Calculated properties

According to PBEsol ΔSCF on r2SCAN+rVV10 geometries, an O atom (bonded to C, and to Si of the surface) of intact adsorbed butanal on amorphous Si3N4 bearing 4.3 NH2 groups and 4.3 NH groups per square nanometer (coverage 0.86 per nm²) (remark: not checked against measurements; one small patch, and a learned potential made the glass; the surface is metastable, as it has a lower form; at best metastable, as a reacted form is lower) has a core-level O 1s binding-energy shift (relative to O bonded to C in gaseous butanal) of -3.08 eV.

According to r2SCAN ΔSCF on HSE06+D3(BJ) geometries, an O atom (bonded to 5 Hf at 2.10 to 2.71 Å; 4.4 Å from the defect's centre; 4.7 Å into the amorphous HfO2 from the interface) at an O vacancy (charge +2; 2.1 Å into the amorphous HfO2 from the interface) in a stack of single-layer MoS2 with an amorphous HfO2 overlayer (remark: atoms' shifts narrowly missed their lab check; one small model of the interface) has an O 1s core-level shift (CLS) referenced to the same atom in the defect-free cell of 0.40 eV.

At the r2SCAN ΔSCF level, an O atom (neighbours Zn at 2.01 Å (which has 4 O), Ga at 2.02 Å (3 O), In at 2.21 Å (5 O), In at 2.21 Å (4 O); 2.51 Å from the defect) at an O vacancy (charge 0; the missing O was bonded to 2 In and 1 Ga; nearest metals Ga at 1.4 Å, In at 1.7 Å, In at 2.3 Å, Ga at 3.3 Å and Zn at 3.8 Å) in amorphous InGaZnO4 of low density (4.75 g/cm³) (remark: not checked against measurements; a learned potential made the glass) shows an O 1s core-level binding energy shift relative to the O average in the defect-free film of -0.03 eV.

At the r2SCAN ΔSCF on HSE06 geometries level, an O atom (bonded to 2 Si at 1.62 to 1.63 Å with an angle of 125°; 5.0 Å into the amorphous SiO2 from the interface at the Si face (0001) of 4H-SiC) in a stack of 4H-SiC/SiO2 heterostructure formed on the polar faces (model no. 3) (remark: atoms' shifts narrowly missed their lab check; one small model of the interface) shows a ΔBE(O 1s) vs. the amorphous SiO2 interior mean of -0.13 eV.

At the r2SCAN ΔSCF on r2SCAN+rVV10 geometries level, an O atom (in CH3O; bonded to C, and to Si of the surface) of reacted HCHO (turned into CH3O (with H from the slab, on Si)) on Si(100)-(2×1), with one H on each dimer atom (coverage 0.85 per nm²) (remark: not checked against measurements; other products may be lower) shows an O 1s core-electron binding energy shift (ΔCEBE) relative to O bound to C in an isolated HCHO molecule of -3.05 eV, an initial-state O 1s chemical shift referenced to C-bonded O in the free HCHO molecule of -0.19 eV and a final-state term of ΔBE(O 1s) vs. gas-phase HCHO (reference O bonded to C) of -2.86 eV.

At the PBEsol ΔSCF on r2SCAN geometries level, a complex of a gallium-on-tin substitution and hydrogen in an interstitial position in cassiterite (stannic oxide) (charge 0, atom: O with 1 H at 0.98 Å, 2 Sn at 2.17 Å and 1 Ga at 2.24 Å, 1.0 Å from the defect) (remark: such values missed their lab check) shows an O 1s core-level binding energy shift from the defect-free crystal of 1.68 eV.

According to LAK ΔSCF on r2SCAN geometries, an O atom (neighbours Zn at 1.94 Å (which has 4 O), Zn at 2.03 Å (4 O), In at 2.10 Å (6 O), Zn at 2.13 Å (4 O)) in amorphous oxide with a metal composition of In:Ga:Zn = 2:1:3 (defect-free, quenched sample 2) (remark: not checked against measurements; a learned potential made the glass) has an O 1s core-level binding energy shift relative to the O average in the defect-free film of 0.02 eV.

At the LAK ΔSCF on r2SCAN geometries level, an O atom (neighbours Ga at 1.87 Å (which has 4 O), Zn at 2.00 Å (4 O), Zn at 2.06 Å (3 O), Zn at 2.08 Å (4 O)) in amorphous Ga-Zn-O with Ga:Zn = 1:5 (defect-free, quenched sample 1) (remark: not checked against measurements; a learned potential made the glass) shows an O 1s core-level binding energy shift relative to the O average in the defect-free film of 0.28 eV.

At the r2SCAN ΔSCF level, an O atom (of a hydroxyl; neighbours Ga at 1.88 Å (which has 4 O), Ga at 2.04 Å (5 O); H at 0.966 Å; 0.97 Å from the defect) at interstitial H (charge -1; as a hydroxyl; nearest metals Ga at 2.5 Å, Ga at 2.6 Å, Ga at 2.9 Å, Ga at 3.0 Å and Zn at 3.2 Å) in amorphous oxide with a metal composition of In:Ga:Zn = 1:2:1 (remark: a learned potential made the glass; metals trap two of the electrons, and in HSE06 such forms are almost never as stable as charge +1; without the cell's charged background, about 0.2 eV higher per unit of positive charge) shows an O 1s core-level binding energy shift relative to the O average in the defect-free film of 1.77 eV.

According to HSE06 ΔSCF on r2SCAN geometries, an O atom (neighbours Ga at 1.82 Å (which has 4 O), Zn at 2.05 Å (4 O), Zn at 2.12 Å (5 O), In at 2.18 Å (5 O); 2.57 Å from the defect) at an O vacancy (charge 0; the missing O was bonded to 2 In and 1 Ga; nearest metals In at 1.7 Å, In at 1.8 Å, Ga at 2.4 Å, In at 3.0 Å and Ga at 3.4 Å) in amorphous oxide with a metal composition of In:Ga:Zn = 3:2:1 (remark: not checked against measurements; a learned potential made the glass) has an O 1s core-level binding energy shift relative to the O average in the defect-free film of 0.23 eV.

According to r2SCAN ΔSCF on r2SCAN+rVV10 geometries, an O atom (bonded to C, and to Al of the surface) of intact adsorbed HCOOH on pristine α-Al2O3(0001) (coverage 0.73 per nm²) (remark: not checked against measurements; at best metastable, as a reacted form is lower; less sure, as electrons probably drifted into a level that the hole pulls down) has an O 1s core-electron binding energy shift (ΔCEBE) relative to O bound to C in an isolated HCOOH molecule of 0.71 eV and a final-state term of ΔBE(O 1s) vs. gas-phase HCOOH (reference O bonded to C) of -1.46 eV.

According to PBEsol ΔSCF on r2SCAN+rVV10 geometries, an O atom (in O2; bonded to O, and to Ge of the surface; one of 2 alike) of reacted O3 (split into O (on Ge) and O2 (on Ge)) on bare Ge(100), with buckled dimers (p(2×2)) (coverage 0.78 per nm²) (remark: not checked against measurements; other products may be lower; less sure, as electrons probably drifted into a level that the hole pulls down) has a chemical shift ΔE_b of the oxygen 1s binding energy relative to oxygen bonded to oxygen in O3 vapour of -5.59 eV.

According to PBEsol ΔSCF on HSE06 geometries, an O atom (bonded to 2 Hf at 2.05 to 2.09 Å and 2 La at 2.47 to 3.07 Å; 0.4 Å into the amorphous HfO2 from the interface) in a stack of a-La2O3/a-HfO2 stack (remark: atoms' shifts narrowly missed their lab check; one small model of the interface; includes this model's interface dipole) has a ΔBE(O 1s) vs. the amorphous La2O3 interior mean of 0.93 eV, an O 1s binding-energy shift in the initial-state approximation, referenced to the mean line inside the amorphous La2O3 layer of 0.68 eV and a final-state screening component of the O 1s XPS shift from the mean line in the bulk-like region of the amorphous La2O3 of 0.25 eV.

At the r2SCAN ΔSCF level, an O atom (neighbours Ga at 1.82 Å (which has 4 O), Ga at 1.88 Å (5 O), Ga at 1.97 Å (6 O)) in a-Ga2O3 (defect-free, quenched sample 2) (remark: not checked against measurements; a learned potential made the glass) shows an O 1s core-level binding energy shift relative to the O average in the defect-free film of 0.18 eV.

According to r2SCAN ΔSCF, a nitrogen-on-oxygen substitution in α-stannous oxide (space group P4/nmm) (charge -1, atom: O with 4 Sn at 2.17 to 2.28 Å and 1 N at 2.77 Å, 2.8 Å from the defect) (remark: such values missed their lab check) has an O 1s core-level binding energy shift from the defect-free crystal of -0.31 eV, an O 1s BE shift due to initial-state effects, relative to the perfect lattice of -0.32 eV and a ΔE_B(O 1s) due to final-state effects (vs. the pristine host) of 0.01 eV.

At the r2SCAN ΔSCF level, a complex of a lanthanum vacancy defect and hydrogen in an interstitial position in A-lanthanum(III) oxide (charge -2, atom: O with 3 La at 2.29 to 2.33 Å, 2.5 Å from the defect) (remark: such values missed their lab check) shows an oxygen 1s core-electron binding energy minus its value at the same site in the defect-free lattice of -0.61 eV, a ΔE_B(O 1s) relative to the perfect-crystal O site average of -0.48 eV, an initial-state term of ΔE_B(O 1s) (defective minus perfect crystal, same site) of -0.56 eV and a ΔE_B(O 1s) due to final-state effects (vs. the same site in the pristine host) of -0.05 eV.

According to PBEsol ΔSCF on HSE06 geometries, an O atom (bonded to 3 Hf at 2.00 to 2.08 Å; 2.4 Å from the defect's centre; 5.1 Å into the amorphous HfO2 from the interface) at an O vacancy (charge 0; 5.5 Å into the amorphous HfO2 from the interface) in a stack of amorphous HfO2 on amorphous SiO2 (remark: atoms' shifts narrowly missed their lab check; one small model of the interface) has an O 1s core-level shift (CLS) referenced to the same atom in the defect-free cell of 0.13 eV, a contribution of initial-state effects to the oxygen 1s XPS shift compared with the same atom without the defect of 0.23 eV and an O 1s ΔBE, final-state part (with defect minus without, same atom) of -0.10 eV.

According to HSE06 ΔSCF on r2SCAN+rVV10 geometries, an O atom (in C2H8GaHfO3; bonded to H and Hf; accepting an H bond from O) of the adsorbed product of the step Hf-O-H* + GaMe3 → Hf-O-GaMe2* + CH4 (earlier: HfCl4 binds at O-H and loses Cl as HCl, then H2O replaces the grafted group's Cl with OH, releasing HCl (three times)) on α-cristobalite SiO2(101) with 4.9 single silanols per nm² (coverage 0.61 per nm²) (remark: not checked against measurements; the product may have lower forms) has an E_B(O 1s) − E_B(O 1s of O bonded to 2 H in gas-phase H2O) of -2.17 eV.

At the HSE06 ΔSCF on r2SCAN geometries level, an O atom (neighbours Ga at 1.90 Å (which has 4 O), Ga at 1.90 Å (4 O), Ga at 2.04 Å (4 O); 2.67 Å from the defect) at an O vacancy holding one H (charge -1; as H on metal; the missing O was bonded to 2 Ga and 1 Zn; nearest metals In at 1.8 Å, Zn at 2.1 Å, Ga at 2.7 Å, In at 3.0 Å and Ga at 3.1 Å) in amorphous oxide with a metal composition of In:Ga:Zn = 1:1:2 (remark: not checked against measurements; a learned potential made the glass; it may ionize in a larger cell; metals trap two of the electrons, and in HSE06 such forms are almost never as stable as charge +1; without the cell's charged background, about 0.2 eV higher per unit of positive charge) shows an O 1s core-level binding energy shift relative to the O average in the defect-free film of 0.41 eV.

At the PBEsol ΔSCF on HSE06 geometries level, an O atom (bonded to 3 Hf at 2.05 to 2.19 Å; 5.4 Å from the defect's centre; 4.1 Å into the amorphous HfO2 from the interface) at an O vacancy with added 2 F (charge 0; 0.8 Å into the amorphous HfO2 from the interface) in a stack of a-HfO2/a-InGaZnO4 stack (remark: atoms' shifts narrowly missed their lab check; one small model of the interface; includes a wider rearrangement of the stack; atoms move off their sites) shows an O 1s core-level shift (CLS) referenced to the same atom in the defect-free cell of -0.16 eV, a contribution of initial-state effects to the oxygen 1s XPS shift compared with the same atom without the defect of -0.25 eV and an O 1s ΔBE, final-state part (with defect minus without, same atom) of 0.09 eV.

According to r2SCAN ΔSCF on HSE06 geometries, an O atom (bonded to 1 H at 0.98 Å, 1 Ga at 1.84 Å and 1 Zn at 1.99 Å; bonded to the added H; 1.7 Å into the amorphous InGa3Zn2O8 from the interface) at a Ga vacancy with added 2 H (charge -1; 2.4 Å into the amorphous InGa3Zn2O8 from the interface) in a stack of a-Al2O3/a-InGa3Zn2O8 stack (remark: atoms' shifts narrowly missed their lab check; one small model of the interface; includes a wider rearrangement of the stack) has an O 1s core-level shift (CLS) referenced to the same atom in the defect-free cell of 0.71 eV.

At the RPBE ΔSCF on r2SCAN+rVV10 geometries level, an O atom (in CHO2; bonded to C, and to 2 Mo of the surface) of reacted HCOOH (split into CHO2 (on Mo) and H (on O)) on Mo(110)-(2×1)-O (θ = 1/2, 3-fold hollow sites) (coverage 0.89 per nm²) (remark: not checked against measurements; other products may be lower) shows a ΔBE(O 1s) vs. O bonded to C in HCOOH(g) (adsorbate-free surface work function Φ added) of -1.85 eV.

At the r2SCAN ΔSCF level, an O atom (neighbours Ga at 1.88 Å (which has 5 O), In at 2.10 Å (5 O), In at 2.18 Å (6 O)) in amorphous oxide with a metal composition of In:Ga:Zn = 1:3:2 (defect-free, quenched sample 3) (remark: not checked against measurements; a learned potential made the glass) shows an O 1s core-level binding energy shift relative to the O average in the defect-free film of -0.13 eV.

According to r2SCAN ΔSCF on HSE06 geometries, an O atom (bonded to 2 Si at 1.63 to 1.64 Å with an angle of 145°; 4.1 Å from the defect's centre; 0.1 Å into the Si from the interface) at a Si dangling bond (backed by three Si) (charge +1; 1.0 Å into the Si from the interface) in a stack of HfSiO4 film on the Si(001) substrate (remark: atoms' shifts narrowly missed their lab check; one small model of the interface; a final state kept from drawing electrons into an empty level) has an O 1s core-level shift (CLS) referenced to the same atom in the defect-free cell of 0.38 eV.

According to PBEsol ΔSCF on r2SCAN+rVV10 geometries, an O atom (in C5MoO5; bonded to C, and to W of the surface; one of 2 alike) of reacted Mo(CO)6 (split into C5MoO5 (on W) and CO (on W)) on bare W(110) (coverage 0.88 per nm²) (remark: not checked against measurements; other products may be lower) has a shift in oxygen 1s binding energy, referred to the vacuum level by adding the adsorbate-free surface's work function, from that of oxygen bonded to carbon in molybdenum hexacarbonyl vapor of -4.07 eV.

According to r2SCAN ΔSCF, an O atom (neighbours Zn at 1.92 Å (which has 4 O), Zn at 1.98 Å (4 O), In at 2.18 Å (6 O), In at 2.20 Å (6 O)) in amorphous In-Zn oxide (In:Zn = 1:5) (defect-free, quenched sample 1) (remark: not checked against measurements; a learned potential made the glass) has an O 1s core-level binding energy shift relative to the O average in the defect-free film of -0.23 eV.

At the r2SCAN ΔSCF level, an O atom (neighbours Ga at 1.90 Å (which has 4 O), In at 2.22 Å (6 O), In at 2.32 Å (6 O)) in amorphous oxide with a metal composition of In:Ga:Zn = 3:1:1 (defect-free, quenched sample 4) (remark: not checked against measurements; a learned potential made the glass) shows an O 1s core-level binding energy shift relative to the O average in the defect-free film of -0.45 eV.

At the LAK ΔSCF on r2SCAN geometries level, an O atom (of a hydroxyl; neighbours Zn at 1.93 Å (which has 4 O), Zn at 1.98 Å (4 O); H at 0.980 Å; 0.98 Å from the defect) at interstitial H (charge -1; as a hydroxyl; nearest metals Zn at 2.4 Å, Zn at 2.5 Å, Zn at 2.6 Å, Ga at 2.6 Å and Zn at 3.0 Å) in amorphous oxide with a metal composition of In:Ga:Zn = 1:3:6 (remark: a learned potential made the glass; metals trap two of the electrons, and in HSE06 such forms are almost never as stable as charge +1; includes a lasting rearrangement of the glass; without the cell's charged background, about 0.2 eV higher per unit of positive charge) shows an O 1s core-level binding energy shift relative to the O average in the defect-free film of 1.01 eV.

According to HSE06 ΔSCF on r2SCAN geometries, Y on Zr's site next to a vacancy of O in HfZrO4 (space group Pc) (polar orthorhombic phase, Hf and Zr in alternate (001) planes, charge +1, on the O site with 2 Zr at 2.04 to 2.16 Å and 1 Hf at 2.13 Å, atom: O with 2 Hf at 2.11 to 2.22 Å, 1 Zr at 2.19 Å and 1 Y at 2.27 Å, 2.3 Å from the defect) (remark: such values missed their lab check) has an oxygen 1s core-electron binding energy minus its value at the same site in the defect-free lattice of -0.15 eV and a ΔE_B(O 1s) relative to the perfect-crystal O site average of 0.08 eV.

At the r2SCAN ΔSCF level, interstitial F next to interstitial F in monoclinic HfO2 (space group P21/c) (charge -2, atom: O with 3 Hf at 2.06 to 2.12 Å, 1 F at 2.25 Å and 2 O at 2.46 to 2.67 Å, 2.3 Å from the defect) (remark: such values missed their lab check) shows an oxygen 1s core-electron binding energy minus its value at the same site in the defect-free lattice of -0.71 eV, a ΔE_B(O 1s) relative to the perfect-crystal O site average of -0.96 eV, an initial-state term of ΔE_B(O 1s) (defective minus perfect crystal, same site) of -0.69 eV and a ΔE_B(O 1s) due to final-state effects (vs. the same site in the pristine host) of -0.02 eV.

At the r2SCAN ΔSCF level, an O atom (neighbours Ga at 1.84 Å (which has 4 O), In at 2.10 Å (4 O), In at 2.20 Å (5 O); 2.59 Å from the defect) at an O vacancy holding one H (charge -1; as H on metal; the missing O was bonded to 2 In and 2 Zn; nearest metals Zn at 1.5 Å, Zn at 2.1 Å, In at 2.5 Å, In at 2.5 Å and In at 2.9 Å) in amorphous oxide with a metal composition of In:Ga:Zn = 2:1:1 (remark: not checked against measurements; a learned potential made the glass; it may ionize in a larger cell; metals trap two of the electrons, and in HSE06 such forms are almost never as stable as charge +1; includes a lasting rearrangement of the glass; without the cell's charged background, about 0.2 eV higher per unit of positive charge) shows an O 1s core-level binding energy shift relative to the O average in the defect-free film of 0.50 eV.

At the HSE06 ΔSCF on r2SCAN geometries level, an O atom (neighbours In at 2.06 Å (which has 5 O), In at 2.11 Å (5 O), In at 2.11 Å (6 O); 2.98 Å from the defect) at an O vacancy holding one H (charge +1; as H on metal; the missing O was bonded to 4 In; nearest metals In at 2.1 Å, In at 2.2 Å, In at 2.3 Å, In at 2.6 Å and In at 3.5 Å) in amorphous oxide with a metal composition of In:Ga:Zn = 10:1:1 (remark: not checked against measurements; a learned potential made the glass; without the cell's charged background, about 0.2 eV higher per unit of positive charge) shows an O 1s core-level binding energy shift relative to the O average in the defect-free film of 0.02 eV.